Calculated properties

formula, space group, case, functional, volume [Å³ per atom]
ordered Sc0.6In0.4N, I4/mmm, under biaxial strain of +3% in the (001) plane, MACE-MPA-0+D3(BJ) (machine-learned potential), 12.3
RuCu2Al6, I4/mmm, under biaxial strain of +1.5% in the (001) plane, PBEsol, 16.3
V2FeAu, P4/mmm, -, PBEsol, 13.4
Al2ScInN4, P2/m, +0.8% strain applied along the [001] axis, SevenNet-l3i5+D3(BJ) (machine-learned potential), 10.1
ZrMoN2, P-6m2, under biaxial strain of +1.5% in the (0001) plane, PBE, 11.5
Hf2ZrTiO8, I-42m, +2% strain applied along the [110] axis, PBEsol, 10.7
InGa2BP4, P3m1, "P3m1 ordered phase, 20% dissimilar pairs", PBE, 19.8
GeSi6C7, I-4m2, -3% biaxial strain in the (100) plane, MACE-MPA-0+D3(BJ) (machine-learned potential), 10.1